{"formula": "KCd2AlSe4", "sg": "I-4", "case": "at 2 GPa", "xc": "MS1", "calculated electronic band gap [eV]": 1.5}
{"formula": "rhombohedral As2 In4 N1 P1", "sg": "R3m, rhombohedral", "xc": "MS-PBEl", "calculated electronic band gap [eV]": 0.0}
{"formula": "HgMoO4", "sg": "C2/c", "case": "-2.4% biaxial strain in the (100) plane", "xc": "r²SCAN", "calculated E_g (direct) [eV]": 2.728}
{"formula": "Cs2PdO2", "sg": "Cmc21", "xc": "GGA-PBEsol", "electron effective mass m* [m₀]": 1.08}
{"formula": "tetragonal Hf1 Ir2 Ti1", "sg": "P4/mmm, tetragonal", "xc": "GGA-PBEsol", "electron-phonon resistivity at 300 K [μΩ cm]": 22}
{"formula": "C54 RuAl2", "xc": "GGA-PBEsol", "remark": "without LO-TO splitting", "highest optical phonon frequency at Γ [cm⁻¹]": 470}
{"formula": "cubic Ca3 Zn1", "sg": "Pm-3m, cubic", "case": "constrained to the Ca3Mg lattice", "xc": "GGA-PBEsol", "electronic density of states near the Fermi level (within about 0.2 eV) [states/eV per atom]": 1.230}
{"formula": "monoclinic Al1 Ga2 In1 P3 Sb1", "sg": "Pm, monoclinic", "xc": "r²SCAN", "electron effective mass m* [m₀]": 0.16}
{"formula": "rhombohedral O6 Sb2 Sn1 Sr1", "sg": "R3, rhombohedral", "case": "+4.5% [0001] uniaxial strain, lateral dimensions fixed", "xc": "GGA-PBEsol", "remark": "without LO-TO splitting", "highest optical phonon frequency at Γ [cm⁻¹]": 663}
{"formula": "rhombohedral sodium gallate", "sg": "R-3m, rhombohedral", "case": "(0001)-plane biaxial strain: +3%, cell clamped out of plane", "xc": "LDA", "E_strain [meV atom⁻¹]": 21.36, "mean in-plane stress (negative in compression) [GPa]": 10.72}
{"formula": "CdBe3S2Te2", "sg": "Pm", "xc": "PET-MAD-S 1.6 (machine-learned potential)", "volume [Å³ per atom]": 21}
{"formula": "rhombohedral cesium hexafluoroaurate", "sg": "R-3m, rhombohedral", "case": "+1% (0001) biaxial strain", "xc": "HSE", "volume [Å³ per atom]": 20}
{"formula": "Se2I", "sg": "C2/m", "xc": "r2SCAN+D3(BJ)", "calculated E_g (direct) [eV]": 1.083}
{"formula": "Rb2CaThO4", "sg": "P2/m", "xc": "r²SCAN", "a [Å]": 6.174, "cell parameter along the b axis [Å]": 3.662, "c [Å]": 6.846, "density ρ [g/cc]": 5.707, "average distance from each atom to its closest neighbor [Å]": 2.487, "β (conventional cell) [°]": 107.6}
{"formula": "tetragonal Ba4 S1 Se3", "sg": "P4/mmm, tetragonal", "case": "constrained to the Sr4SSe3 lattice", "xc": "MGGAC", "calculated E_g (direct) [eV]": 2.330}
{"formula": "MgZn3S2Te2", "sg": "R3m", "xc": "GGA-PBEsol", "reciprocal of the direction-averaged inverse hole effective mass [m₀]": 0.302, "isotropic shear modulus μ (Hill approximation) [GPa]": 20.30, "Young's modulus (Voigt–Reuss–Hill average) [GPa]": 54.11, "elastic constant C11 [GPa]": 86.77, "elastic constant C12 [GPa]": 35.73}